First-principles data

Within RPBE on r2SCAN geometries, the recoil ejection of OH from the surface of Si0.5Ge0.5(100), with OH on each dimer's Si and H on its Ge, on alternate sides of the row (OH with 1 O-Si bond to the surface given a translational kick straight out along the normal, its O starting 0.57 Å under the highest atom, in a 1.22 nm² cell at 0 K) (remark: not checked against measurements) is found to have an energy cost of removing a neutral OH group with both fragment and surface held rigid of 4.44 eV.